| compound | space group | functional | remark | formation energy [eV/atom] |
|---|---|---|---|---|
| Cs2CuMnI6 | I4/mmm, No. 139 | TM | doubtful: it includes the strain energy of another functional's geometry | -1.02 |
| Ru7Rh5 | P-6m2 | r2SCAN | - | 0.01 |
| YBO2Se | Cmc2_1, No. 36 | SevenNet-0 (machine-learned potential) | - | -2.52 |
| Co3Cu2 | R-3m | optB88-vdW | doubtful: it includes the strain energy of another functional's geometry | 0.10 |
| Cs4CuAg3O4 | Fmm2 | LDA | - | -0.93 |
| AlBN2 | Pc, No. 7 | TM | doubtful: it includes the strain energy of another functional's geometry | -1.12 |
| Hg6AsP3Cl4 | P1, No. 1 | PET-OMat-S (machine-learned potential) | doubtful: it includes the strain energy of another functional's geometry | -0.34 |
| Y2SbTe | P4/mmm, No. 123 | r²SCAN+SOC | doubtful: it includes the strain energy of another functional's geometry | -1.52 |
| Au3TaS4 | P-43m, No. 215 | WC | doubtful: it includes the strain energy of another functional's geometry | -0.34 |
| Ba3Ag8 | Immm, No. 71 | AM05 | doubtful: it includes the strain energy of another functional's geometry | -0.15 |
| MgMnAu2 | P4/mmm | LDA | doubtful: it includes the strain energy of another functional's geometry | -0.18 |
| ZnCdHg3S2Te3 | Pm, No. 6 | PBEsol | - | -0.27 |